Calculated properties

hcp Hf (P63/mmc) by PBE → Θ_D (elastic) 243.3 K; vs observed: Debye temperature 252 K (99.96% purity)